Computed values

When an isolated sheet of Bi₂Sb₂STeSe₄ (Pm) (layer count 2) is calculated with PBE+D3(BJ) (remark: doubtful), the VBM depth below vacuum is 5.65 eV.
We ran PBE0@PBE on the Mg₂BaP₂(112̄0) surface (P3̄m1) (11.0 Å thin film) and found that its VBM depth below vacuum is 4.77 eV.
When the SnPbSTe(112̄0) surface (R3m) (6.5 Å thin film) is calculated with HSE06, the VBM depth below vacuum is 4.58 eV.
We ran PBEsol on the t-zirconium dioxide(100) surface (3.6 Å thin film) and found that its VBM depth below vacuum is 6.16 eV.
When the monoclinic hafnia(001) surface (P2₁/c) (7.8 Å thin film) is calculated with PBEsol (remark: doubtful: the cells may differ in a second way, such as a distortion that only some of them made, so their differences needn't come from the stated change), the VBM depth below vacuum is 7.22 eV.
We ran PBE+D3(BJ) on an isolated sheet of WSTe (P6₃mc) (layer count 2) (remark: doubtful) and found that its VBM depth below vacuum is 3.13 eV.
We ran LDA on an isolated sheet of MoSTe (remark: doubtful) and found that its VBM depth below vacuum is 5.90 eV.
When an isolated sheet of In₂TeSe (R3m) (layer count 2) is calculated with PBE+D3 (remark: doubtful), the VBM depth below vacuum is 5.54 eV.
When an isolated sheet of WSSe (P3̄m1) (layer count 4) is calculated with HSE06@PBE, the VBM depth below vacuum is 5.36 eV.
When the orthorhombic zinc monoantimonide(001) surface (Pbca) (8.1 Å thin film) is calculated with r2SCAN, the VBM depth below vacuum is 4.81 eV.
We ran BLYP on the (10-10) surface of ScAl2N3 (P-3m1) (9.1 Å film) and found that its VBM depth below vacuum is 3.70 eV.
We ran PBE0@PBE on the TaAlLi₄O₆(010) surface (Amm2) (15.5 Å thin film) and found that its VBM depth below vacuum is 6.77 eV.
We ran r2SCAN on the (11-20) surface of PbSb2O6-type CaSb2O6 (P-31m) (5.3 Å film) and found that its VBM depth below vacuum is 7.20 eV.
We ran HSE06@PBE on the orthorhombic perovskite magnesium metagermanate(001) surface (5.0 Å thin film) and found that its VBM depth below vacuum is 7.49 eV.
When a (110) slab of Lu₂Si₂O₇ (lutetium pyrosilicate) (C2/m) (15.8 Å thin film) is calculated with PBE, the VBM depth below vacuum is 6.63 eV.
We ran PBEsol+D3(BJ) on an isolated sheet of LiO₄I (I4₁/a) (1 ML) and found that its VBM depth below vacuum is 8.42 eV.
When the Mg₃HgS₂Te₂(112̄0) surface (P3m1) (8.6 Å thin film) is calculated with PBEsol, the VBM depth below vacuum is 5.51 eV.
When the (110) surface of Ge (Ia-3) (9.8 Å film, hydrogen-capped) is calculated with r2SCAN, the VBM depth below vacuum is 4.40 eV.
When the TiGeO₄(001) surface (P4̄2₁m) (11.8 Å thin film) is calculated with PBE, the VBM depth below vacuum is 5.52 eV.
When the GeSi₅(010) surface (Imm2) (5.8-Å-thick slab passivated with hydrogen) is calculated with PBE0@PBE, the VBM depth below vacuum is 5.42 eV.
We ran SCAN on a (010) slab of cerussite (lead carbonate) (7.9 Å thin film) and found that its VBM depth below vacuum is 7.15 eV.
We ran PBEsol on the GaScMgO₄(112̄0) surface (R3m) (8.2 Å thin film) (remark: doubtful: the cells may differ in a second way, such as a distortion that only some of them made, so their differences needn't come from the stated change) and found that its VBM depth below vacuum is 5.70 eV.
When the (001) surface of CoSbS (P213) (8.8 Å film) is calculated with PBE, the VBM depth below vacuum is 4.73 eV.
We ran r2SCAN on the Al₂In₃P₂As₃(112̄0) surface (R3m) (4.1 Å thin film) and found that its VBM depth below vacuum is 5.71 eV.